Computed values

Crystal; Space group; experiment; Theory; Result
calcite-type zinc carbonate; -; density 4.45 g/cm³ (smithsonite, natural mineral, typical average); DFT (r2SCAN); "crystal density 4.46 g/cm3; E_compound − E_competing phases -100 meV/atom; cohesive energy 5.10 eV per atom"
NiAs-type magnesium sulphide; P6_3/mmc, hexagonal; MgS (Fm-3m): formation enthalpy -84.39 kcal/mol (298 K); DFT (r2SCAN); formation energy per atom -1.65 eV per atom
orthorhombic Hg2Rb3F7; Cmcm, orthorhombic; -; r²SCAN+rVV10; "crystal density 5.73 g/cm3; E_compound − E_competing phases 3 meV/atom; cohesive energy 3.18 eV per atom"
Sb(SeO3)F3; R-3m; -; vdW-DF-cx; formation energy per atom -1.53 eV per atom